Computed values

1. WAl2 (Cmcm), pressure: 3 GPa: r2SCAN meta-GGA lattice parameter along the a axis 3.692 Å, unit cell dimension b 13.11 Å, c-axis length 3.657 Å, ρ 8.927 g cm⁻³, average nearest-neighbor distance ⟨d_NN⟩ 2.606 Å, shortest W–neighbor distance in the first coordination shell 2.619 Å
2. MgSc2Pd3 (P4/mmm): r2SCAN meta-GGA lattice parameter along the a axis 3.275 Å, c-axis length 9.631 Å, ρ 6.968 g cm⁻³, average nearest-neighbor distance ⟨d_NN⟩ 2.810 Å, shortest Pd–neighbor distance in the first coordination shell 2.799 Å, longest Pd bond length in the first coordination shell 3.275 Å
3. tin telluride (Pnma), pressure: 3 GPa: r2SCAN+rVV10 lattice parameter along the a axis 11.92 Å, unit cell dimension b 4.348 Å, c-axis length 4.533 Å, ρ 6.966 g cm⁻³, average nearest-neighbor distance ⟨d_NN⟩ 2.923 Å, shortest Sn–neighbor distance in the first coordination shell 2.923 Å; vs observed: SnTe (cubic, Fm-3m) at ambient pressure: density 6.5 g/cm³ (298 K)
4. Ba2SrAs2 (P-3m1): HSE06 hybrid DFT lattice parameter along the a axis 5.453 Å, c-axis length 7.088 Å, ρ 4.658 g cm⁻³, average nearest-neighbor distance ⟨d_NN⟩ 3.273 Å, shortest As–neighbor distance in the first coordination shell 3.223 Å, longest As bond length in the first coordination shell 3.617 Å